We ran r2SCAN meta-GGA on V_Pt⁰ in trigonal Mg3Pt2PdGa3 in P31m (27 atoms/cell) and found that its mean outward shift of the defect site's first shell of neighbours is 0.008 Å and its largest shift of a host atom is 0.100 Å.